When Li2MnSn3O8 (No. 166) is calculated with r²SCAN+U, the maximum sphere-projected spin moment is 4.27 μ_B.